Simulation summary

[PET-OMat-S (machine-learned potential)] Ni-In compound Ni2In in P-3m1: energy relative to the P63/mmc structure = -20.94 meV/atom
[OFR2] calcium rhenium oxide (Ca3Re2O7) in I4/mmm: formation energy = -2.16 eV per atom